Calculated properties

Mo/o-ZrO2/Mo stack in short circuit ((001)-oriented Pca2_1 film, (110)-oriented metal), 8 cation planes thick, bcc Mo strained to fit the film, abrupt single-domain model, polarization counted from cubic fluorite, with 1/2 H added for each outermost cation at its top interface, polarized away from the top interface, at the interface that the polarization points toward by r2SCAN+rVV10 (remark: not checked against measurements; the film reconstructed here) => area-normalised count of contacts from film oxygen to electrode molybdenum 11.3 per nm², d_min(O_film–Mo_electrode) 2.09 Å, average O(film)–Mo(electrode) contact distance 2.16 Å, area-normalised count of contacts from film zirconium to electrode molybdenum 27.5 per nm², d_min(Zr_film–Mo_electrode) 2.79 Å, average Zr(film)–Mo(electrode) contact distance 3.24 Å
θ-TaN (P-6m2), P migration by the vacancy mechanism, path: the lowest for long-range travel within one plane, on N's site, paired with a vacancy of N by RPBE (remark: a rival form or path lies close; a doubtful electronic state; not checked against measurements) => lowest principal value of the migration dipole tensor, P_saddle − ⟨P_ground⟩ with the ground state averaged over its orientations (positive when it dilates the lattice) -0.2 eV, middle principal value of the elastic dipole difference between the transition state and the orientational average of the ground state, positive for expansion -0.2 eV, largest principal value of the saddle-point elastic dipole tensor relative to the orientationally averaged ground-state dipole tensor (positive for lattice expansion) 10.6 eV